Simulation summary

amorphous SiO2 with 4.1 OH per nm², TiBr4 adsorbed, 1.45 nm² cell
functional: rev-vdW-DF2//r2SCAN+rVV10
remark: not checked against measurements; one patch of a glass that a learned potential made; the reference surface relaxed to a lower form; the slab has a lower form
molecular adsorption energy (negative if bound): -0.59 eV

a-Si3N4 surface bearing 4.3 NH2 groups and 4.3 NH groups per nm², bis(ethylcyclopentadienyl)ruthenium adsorbed on a full inhibitor layer of 1,2,4-triazole (bound by triazole + NH2* → C2H2N3* + NH3; 3.4 per nm²), A = 1.16 nm² per cell
functional: ωB97M-V//r2SCAN+rVV10
remark: not checked against measurements; one patch of a glass that a learned potential made; the slab has a lower form
molecular adsorption energy (negative if bound): -1.01 eV

amorphous Al2O3 with 7.2 OH/nm², hexanethiol adsorbed, A = 1.11 nm² per cell
functional: HSE06-D3(BJ)//r2SCAN+rVV10
remark: not checked against measurements; crowded by its periodic images; one patch of a glass that a learned potential made; the slab has a lower form
molecular adsorption energy (negative if bound): -1.28 eV

bare TiN(100), bis(cyclopentadienyl)ruthenium adsorbed on a full inhibitor layer of bis(dimethylamino)dimethylsilane (bound by SiMe2(NMe2)2 → SiC4H12N* + C2H6N*; 1.1 per nm²), 1.78 nm² cell
functional: rev-vdW-DF2//r2SCAN+rVV10
remark: not checked against measurements; its electronic state is in doubt
molecular adsorption energy (negative if bound): -0.53 eV

clean molybdenum (110) surface, bis(ethylbenzene)molybdenum adsorbed on a full inhibitor layer of trimethoxy(propyl)silane (bound by Si(nPr)(OMe)3 → SiC5H13O2* + CH2O* + ½ H2; 2.0 per nm²), less one molecule per cell,, A = 1.54 nm² per cell
functional: r2SCAN+rVV10
remark: not checked against measurements
molecular adsorption energy (negative if bound): -1.32 eV

hydroxylated monoclinic ZrO2(-111), with 4.5 bridging OH per nm², MoO2Cl2 adsorbed on a full inhibitor layer of acetylacetone (enol) (bound by Hacac + OH* → C5H7O2* + H2O; 3.0 per nm²), less one molecule per cell,, 1.33 nm² cell
functional: ωB97M-V//r2SCAN+rVV10
remark: not checked against measurements; the reference layer relaxed to a lower form
molecular adsorption energy (negative if bound): -1.54 eV

clean tungsten (110) surface, MoCl5 adsorbed on a full inhibitor layer of pyridine (bound by pyridine → C5H4N* + ½ H2; 4.7 per nm²), A = 1.48 nm² per cell
functional: r2SCAN+rVV10
remark: not checked against measurements; the adsorbed precursor is ionized, so this holds only at about one per cell
molecular adsorption energy (negative if bound): -2.27 eV

amorphous HfO2 with 6.7 OH/nm², hexanethiol adsorbed, A = 1.19 nm² per cell
functional: optB88-vdW//r2SCAN+rVV10
remark: not checked against measurements; one patch of a glass that a learned potential made
molecular adsorption energy (negative if bound): -1.37 eV

clean copper (111) surface, HfCl4 adsorbed on a full inhibitor layer of diethyl sulfide (bound by Et2S → C4H9S* + ½ H2; 2.7 per nm²), less one molecule per cell,, A = 1.48 nm² per cell
functional: rev-vdW-DF2//r2SCAN+rVV10
remark: not checked against measurements
molecular adsorption energy (negative if bound): -1.10 eV

amorphous Si2N2O with 1.7 NH2, 3.4 OH and 3.4 NH per nm², Mo(CO)6 adsorbed, 1.18 nm² cell
functional: ωB97M-V//r2SCAN+rVV10
remark: not checked against measurements; one patch of a glass that a learned potential made; the slab has a lower form
molecular adsorption energy (negative if bound): -0.68 eV

clean ruthenium (0001) surface, tricarbonyl(trimethylenemethane)ruthenium adsorbed on a full inhibitor layer of trimethoxy(propyl)silane (bound by Si(nPr)(OMe)3 → SiC6H15O3* + ½ H2; 1.9 per nm²), less one molecule per cell,, A = 1.57 nm² per cell
functional: rev-vdW-DF2//r2SCAN+rVV10
remark: not checked against measurements
molecular adsorption energy (negative if bound): -0.81 eV

amorphous Ta2O5 with 4.7 OH/nm², Mo(CO)6 adsorbed, A = 1.27 nm² per cell
functional: r2SCAN+rVV10
remark: not checked against measurements; one patch of a glass that a learned potential made; the slab has a lower form
molecular adsorption energy (negative if bound): -0.81 eV